Formula; Case; Method; Remark; Result
gaseous RuCpMe; name: (cyclopentadienyl)(methyl)ruthenium; B2GP-PLYP-D3(BJ)//ωB97X-D3(BJ); not checked against measurements; "vertical ionization energy 7.23 eV; adiabatic ionization energy 6.94 eV; vertical electron affinity 0.10 eV"
gaseous GeClI3; name: chlorotriiodogermane; PBE0-D3(BJ)//ωB97X-D3(BJ); -; vertical ionization energy 9.27 eV
gaseous MoO2(NEtMe); name: (ethylmethylamido)dioxomolybdenum; B2GP-PLYP-D3(BJ)//ωB97X-D3(BJ); not checked against measurements; "vertical ionization energy 7.93 eV; adiabatic ionization energy 7.58 eV; vertical electron affinity 1.27 eV; adiabatic electron affinity 1.45 eV; anion vertical detachment energy 1.43 eV"
gaseous Ir(OAc)2; name: bis(acetato)iridium; PBE0-D3(BJ)//ωB97X-D3(BJ); not checked against measurements; "vertical ionization energy 8.02 eV; adiabatic ionization energy 7.85 eV; vertical electron affinity 1.00 eV; adiabatic electron affinity 1.11 eV; anion vertical detachment energy 1.29 eV"
gaseous GaMe2(CH2tBu); name: dimethyl(neopentyl)gallium; ωB97M-V//ωB97X-D3(BJ); -; vertical ionization energy 9.01 eV
gaseous BMeI2; name: diiodo(methyl)borane; PBE0-D3(BJ)//ωB97X-D3(BJ); -; vertical ionization energy 9.05 eV
gaseous TeMe(SiH3); name: methyl(silyl)tellurium; PBE0-D3(BJ)//ωB97X-D3(BJ); not checked against measurements; "vertical ionization energy 8.12 eV; adiabatic ionization energy 7.95 eV; adiabatic electron affinity (the anion is in loosely held pieces) 0.24 eV; anion vertical detachment energy (the anion is in loosely held pieces) 2.36 eV"
gaseous SiHMeCl2; name: dichloro(methyl)silane; PBE0-D3(BJ)//ωB97X-D3(BJ); not checked against measurements; "vertical ionization energy 10.86 eV; adiabatic ionization energy 10.41 eV"
gaseous NiCl2(NMe3); name: dichloro(trimethylamine)nickel; ωB97M-V//ωB97X-D3(BJ); "not checked against measurements; spin-contaminated"; vertical ionization energy 9.81 eV
gaseous thd; name: the neutral radical of the 2,2,6,6-tetramethyl-3,5-heptanedionato ligand; B2GP-PLYP-D3(BJ)//ωB97X-D3(BJ); not checked against measurements; "vertical ionization energy 9.40 eV; adiabatic ionization energy (the cation is rearranged) 5.95 eV; vertical electron affinity 2.38 eV; anion vertical detachment energy 3.25 eV"
gaseous IrMeCl2; name: dichloro(methyl)iridium; ωB97M-V//ωB97X-D3(BJ); not checked against measurements; "vertical ionization energy 9.45 eV; vertical electron affinity 2.60 eV; adiabatic electron affinity 2.83 eV; anion vertical detachment energy 2.92 eV"
gaseous FeF2(CO)3; name: tricarbonyldifluoroiron; PBE0-D3(BJ)//ωB97X-D3(BJ); not checked against measurements; "vertical ionization energy 8.97 eV; vertical electron affinity 0.64 eV"
gaseous CrBr3; name: chromium tribromide; B2GP-PLYP-D3(BJ)//ωB97X-D3(BJ); not checked against measurements; "vertical ionization energy 10.48 eV; vertical electron affinity 3.18 eV; adiabatic electron affinity 3.82 eV"
gaseous ReO3Cl; name: chlorotrioxorhenium; B2GP-PLYP-D3(BJ)//ωB97X-D3(BJ); "not checked against measurements; spin-contaminated"; vertical ionization energy 12.70 eV
gaseous Ge(iPr)Cl3; name: trichloro(isopropyl)germane; ωB97M-V//ωB97X-D3(BJ); not checked against measurements; "vertical ionization energy 10.65 eV; adiabatic ionization energy 9.73 eV; adiabatic electron affinity 1.25 eV; anion vertical detachment energy 3.04 eV"
gaseous AlF(NH2)2; name: diamidofluoroaluminium; B2GP-PLYP-D3(BJ)//ωB97X-D3(BJ); -; vertical ionization energy 9.74 eV
gaseous IF; name: iodine monofluoride; PBE0-D3(BJ)//ωB97X-D3(BJ); not checked against measurements; "vertical ionization energy 10.43 eV; adiabatic ionization energy 10.38 eV; vertical electron affinity 1.31 eV; adiabatic electron affinity 2.23 eV; anion vertical detachment energy 3.30 eV"
gaseous HfCp2(OMe)2; name: bis(cyclopentadienyl)dimethoxohafnium; B2GP-PLYP-D3(BJ)//ωB97X-D3(BJ); not checked against measurements; "vertical ionization energy 8.01 eV; adiabatic ionization energy 7.55 eV"
gaseous phenol; -; CCSD(T)//ωB97X-D3(BJ); -; "vertical ionization energy 8.70 eV; adiabatic ionization energy 8.48 eV"
gaseous LaMe2(OH); name: hydroxodimethyllanthanum; r²SCAN-D4//ωB97X-D3(BJ); not checked against measurements; "vertical ionization energy 7.52 eV; adiabatic ionization energy 6.91 eV; vertical electron affinity 0.55 eV; adiabatic electron affinity 0.61 eV; anion vertical detachment energy 0.66 eV"
gaseous HfF2(OH); name: difluoro(hydroxo)hafnium; CCSD(T)//ωB97X-D3(BJ); not checked against measurements; "vertical ionization energy 7.71 eV; adiabatic ionization energy 7.45 eV; vertical electron affinity 0.96 eV; adiabatic electron affinity 1.04 eV; anion vertical detachment energy 1.34 eV"
gaseous SeOCl2; name: dichlorooxoselenium; CCSD(T)//ωB97X-D3(BJ); not checked against measurements; "vertical ionization energy 11.14 eV; adiabatic ionization energy 10.91 eV; vertical electron affinity 0.81 eV; anion vertical detachment energy 4.29 eV"
gaseous ZnS; name: zinc monosulfide; r²SCAN-D4//ωB97X-D3(BJ); not checked against measurements; "vertical ionization energy 8.69 eV; adiabatic ionization energy 8.66 eV; vertical electron affinity 2.47 eV; anion vertical detachment energy 2.56 eV"
gaseous InMe(iPr); name: isopropyl(methyl)indium; ωB97M-V//ωB97X-D3(BJ); not checked against measurements; "vertical ionization energy 6.64 eV; adiabatic ionization energy 5.70 eV; vertical electron affinity 0.89 eV; adiabatic electron affinity 1.28 eV; anion vertical detachment energy 1.48 eV"